DFT results

- Pd2CuSn4 (R-3m): HSEsol electronic density of states near the Fermi level (within about 0.2 eV) 0.309 states/eV per atom
- Pd2P (Fm-3m), (311) surface, 8.5 Å thick film: PET-OMAD-S (machine-learned potential) specific surface energy 1.26 J/m²